Simulation summary

1. Be1 S1 Se1 Te1 Zn2 (Cm): r2SCAN+SOC (remark: doubtful: it includes the strain energy of another functional's geometry) ΔH_mix relative to BeZn₂SeTe₂ (P3m1) and BeZn₂SeS₂ (P3m1) 19.31 meV per atom